Simulation summary

We ran MACE-MPA-0 (machine-learned potential) on Ge3Si3N8 [Pm] and found that its volume is 11.6 A^3/atom.